Calculated properties

| crystal | case | theory | remark | result |
|---|---|---|---|---|
| the aqueous cleavage of the Si-N bond of Si(OH)3-NHSiH3 (a cluster model of silicon nitride) by water (helped by HF) | 3 further explicit waters, etchant at 1 mol/L, associative path | LC-ωPBE-D3(BJ)/SMD//B3LYP-D4 | this method missed its lab check; another of the molecules may react from a side branch more easily; ωB97M-V's Si-N barriers are far below those from measured etch rates | ΔG‡ at 25 °C (maximum rise in G from the reactants or any prior minimum) 52.6 kJ/mol; log10 k (Eyring, per bond, k in s⁻¹, 25 °C, 1 M etchant) 3.6 |
| the aqueous cleavage of the Ge-Si bond of GeH2(OH)-SiH3 (a cluster model of SiGe) by F⁻ with NH4⁺ | 3 further explicit waters, etchant at 1 mol/L, its parts already together, associative path | PBE0-D3(BJ)/SMD//B3LYP-D4 | this method missed its lab check; ωB97M-V's barriers for Ge and SiGe are far above those from measured etch rates | ΔG‡ at 25 °C (maximum rise in G from the reactants or any prior minimum) 135.0 kJ/mol; log10 of the Eyring rate constant per bond (s⁻¹) at 25 °C and 1 M preassociated etchant -10.9 |